tetragonal Y2ZrCu (P4/mmm) by r2SCAN → V/N 24.1 Å^3/atom
tetragonal ScZr8 (I4/mmm) by r2SCAN → Sc 3d PDOS per atom integrated over occupied states 1.7, scandium 3d band centre (filled states only, Fermi level at zero) -1.17 eV, Zr 4d PDOS per atom integrated over occupied states 3.1, zirconium 4d band centre (filled states only, Fermi level at zero) -1.36 eV
triclinic CoSb2S2O4F12 (P-1), 121Sb Mössbauer spectrum by r²SCAN+rVV10 → chemical isomer shift of antimony with respect to InSb 9.79 mm/s, Sb Mössbauer quadrupole coupling constant e²qQ 3.33 mm/s, electric field gradient Vzz at Sb -7.59 ×10²¹ V/m², Sb quadrupolar asymmetry parameter ηQ 0.38
orthorhombic SrNi6In6 (Immm) by r2SCAN → DOS at the Fermi level 0.58 per eV per atom
cubic NaEuFeH6 (F-43m) by r2SCAN → electron density-of-states effective mass 33 m_0, conduction-band effective DOS at 300 K 4.8e+21 cm⁻³, energy separation to the next conduction band of the same spin 1.00 eV, ΔE to next VB (same spin) 0.00 eV
orthorhombic lithium iron(II) chloride (Imma) by r²SCAN+U shifted to the HSE06 gap → refractive index n along [100] at λ = 589 nm 1.76, refractive index at 589 nm for light polarized along b 1.78, refractive index nc at 589 nm 1.79
Sr2PbTe3 (Immm) by r²SCAN shifted to the HSE06 gap+SOC → static index of refraction (electronic only) 2.97, high-frequency dielectric constant 8.84, index of refraction at 589 nm 3.31, birefringence Δn at long wavelengths 0.407, Δn at 589 nm 0.842, photon energy at which the direct absorption coefficient reaches 1 μm⁻¹ 1.84 eV
triclinic (O2)Pd2(HF)2(HF2)F8 (P-1) by r²SCAN+rVV10 → F 2p PDOS per atom integrated over occupied states 5.5, barycentre of the filled part of the F 2p band referenced to the valence band edge Ev -2.93 eV
tetragonal EuIr2Ge2 (I4/mmm) by r2SCAN → shear modulus μ 80.1 GPa, E 198 GPa, Poisson's ratio σ 0.24, mass density 12.3 g cm⁻³, B 122 GPa, Ranganathan–Ostoja-Starzewski anisotropy index 0.20
hexagonal CaAuP (P63/mmc) by r2SCAN → stiffness coefficient c11 176 GPa, stiffness coefficient c12 87.5 GPa, stiffness coefficient c13 32.3 GPa, stiffness coefficient c33 97.9 GPa, stiffness coefficient c44 30.4 GPa
tetragonal LiCmCl4 (I41/a) by r2SCAN → total magnetic moment 7 μB per formula unit, spontaneous magnetization 0.58 T
monoclinic NaIn(SeO4)2 (C2/m) by r²SCAN+SOC → SOC-induced valence-band spin splitting 0.00 meV, coefficient α of the SOC-induced valence-band spin splitting 0.00 eV Å, SOC-induced conduction-band spin splitting 0.00 meV, conduction-band spin-splitting constant α 0.00 eV Å
monoclinic CsLuNiSe3 (P21/m) by r²SCAN+rVV10 → mean atoms-in-molecules (AIM) charge on Cs 0.80 e, mean atoms-in-molecules (AIM) charge on Lu 1.90 e, mean atoms-in-molecules (AIM) charge on Ni 0.51 e, mean atoms-in-molecules (AIM) charge on Se -1.07 e
tetragonal BiCu2GaSe4 (I-42m) by r²SCAN+rVV10 shifted to the HSE06 gap → calculated energy difference ΔE (absorption onset minus band gap) 0.87 eV, photon energy at which the direct absorption coefficient reaches 10 μm⁻¹ 2.19 eV, α_direct at λ = 589 nm 7.6 per μm, limiting efficiency of a 0.5-micrometre-thick solar cell based on the direct absorption spectrum 11.0 %
hexagonal CuAl (P-6m2) by r2SCAN → lightness (L*) 86, color coordinate a* 0.00, CIELAB b* -1, CIELAB chroma C* 2
tetragonal MgHg2Cd2Se5 (I-4m2) by r2SCAN → electronic band gap at the r2SCAN level without SOC 0.54 eV
tetragonal Yb2AlSi2 (P4/mbm) by r2SCAN → lightness (L*) 72, color coordinate a* 2, CIELAB b* -6, CIELAB chroma C* 6
tetragonal Ca2IrCu3Sn4 (P-4m2) by r2SCAN → Ir 5d PDOS per atom integrated over occupied states 8.3, iridium 5d band centre (filled states only, Fermi level at zero) -2.56 eV, Cu 3d PDOS per atom integrated over occupied states 9.8, copper 3d band centre (filled states only, Fermi level at zero) -3.41 eV, Sn 5s PDOS per atom integrated over occupied states 1.5, tin 5s band centre (filled states only, Fermi level at zero) -7.73 eV
trigonal Cs3AgMg2Cl8 (P-3m1) by r²SCAN+rVV10 → electric field gradient Vzz at Ag -2.50 ×10²¹ V/m², Ag quadrupolar asymmetry parameter ηQ 0.00, electric field gradient Vzz at Mg -1.23 ×10²¹ V/m², Mg quadrupolar asymmetry parameter ηQ 0.00, unsigned quadrupole coupling constant (QCC) of Mg 5.93 MHz, frequency of the uppermost Mg NQR line 1.78 MHz
K3Na2TcO6 (C2/m) by r²SCAN+SOC → SOC-induced valence-band spin splitting 0.00 meV, coefficient α of the SOC-induced valence-band spin splitting 0.00 eV Å, SOC-induced conduction-band spin splitting 0.00 meV, conduction-band spin-splitting constant α 0.00 eV Å
rhombohedral CdAt2 (R-3m) by r²SCAN+rVV10 → electron density-of-states effective mass 0.44 m_0, conduction-band effective DOS at 300 K 7.3e+18 cm⁻³, energy distance from the lowest conduction band to the next 2.26 eV, hole effective mass mh* 0.87 m_0, mdh* 5.6 m_0, effective density of states for holes at T = 300 K 3.3e+20 cm⁻³
orthorhombic CsGaO2 (Cmce) by r2SCAN → energy above the ground-state hull 0.0 meV atom⁻¹, cohesive energy of the solid 4.30 eV/atom, mass density 5.06 g cm⁻³
orthorhombic BaNi2P4 (Immm) by r2SCAN → volume-normalised absorption cross-section of a small spherical particle in water over 400–700 nm 16 μm²/μm³, volume-normalised absorption cross-section of a small spherical particle in water over 700–1350 nm 8.1 μm²/μm³
monoclinic Cd2MnS3 (Cm) by r2SCAN → max. atomic-sphere spin moment ms 4.22 μB
monoclinic Ti2CoP (P21/m) by r2SCAN → mean atoms-in-molecules (AIM) charge on Ti 1.39 e, mean atoms-in-molecules (AIM) charge on Co -1.25 e, mean atoms-in-molecules (AIM) charge on P -1.54 e
orthorhombic CaScGa (Pnma) by r²SCAN shifted to the HSE06 gap → calculated energy difference ΔE (absorption onset minus band gap) 0.11 eV, photon energy at which the direct absorption coefficient reaches 10 μm⁻¹ 0.74 eV, α_direct at λ = 589 nm 72 per μm, limiting efficiency of a 0.5-micrometre-thick solar cell based on the direct absorption spectrum 11.0 %
trigonal Na2TiF6 (sodium hexafluorotitanate) (P321) by r2SCAN → mean atoms-in-molecules (AIM) charge on Na 0.92 e, mean atoms-in-molecules (AIM) charge on Ti 2.55 e, mean atoms-in-molecules (AIM) charge on F -0.73 e
tetragonal SrCa2Mg2 (P4/mbm) by r2SCAN → V/N 35.3 Å^3/atom
tetragonal LiGdS2 (I41/amd) by HSE06 → calculated energy band gap 2.94 eV
rhombohedral Fe3V2W(PO4)6 (R3) by r²SCAN+U → mean atoms-in-molecules (AIM) charge on Fe 2.05 e, mean atoms-in-molecules (AIM) charge on V 1.66 e, mean atoms-in-molecules (AIM) charge on W 2.98 e, mean atoms-in-molecules (AIM) charge on P 3.90 e, mean atoms-in-molecules (AIM) charge on O -1.49 e
tetragonal Co2NiZnC (P4/mmm) by r2SCAN → C 2p PDOS per atom integrated over occupied states 3.6, carbon 2p band centre (filled states only, Fermi level at zero) -5.69 eV
cubic Sc2Rh2O7 (Fd-3m) by r2SCAN → nearest-neighbour bond length d(Rh–O) 1.96 Å, nearest-neighbour bond length d(Sc–O) 2.12 Å